Calculated properties

| formula | functional | remark | result |
|---|---|---|---|
| Fm-3m PtIn2(111) on R-3m PtTe(0001) | r2SCAN+rVV10 | - | ideal work of separation (W$_{sep}$) 0.94 J m⁻²; minimum distance across the interface d$_{min}$ 2.84 Å; contact potential difference -0.59 eV |
| cubic Nb$_{3}$Sn(100)/B1 CdO(100) stack | r2SCAN+rVV10 | this method failed a lab check: work of separation | ideal work of separation (W$_{sep}$) 2.56 J m⁻² |
| I4/mmm Pt2Si(112) on Fm-3m NdS(100) | r2SCAN+rVV10 | - | ideal work of separation (W$_{sep}$) 1.91 J m⁻²; minimum distance across the interface d$_{min}$ 2.97 Å; contact potential difference 2.91 eV |
| N-terminated Ti$_{3}$AlN(111) covered by Ta(110) | r2SCAN+rVV10 | - | separation work 4.63 J m⁻²; W$_{ad}$ (capped at 2γ_metal) 4.63 J m⁻²; Young's contact angle 52 degrees; vertical distance across the interface 1.29 Å |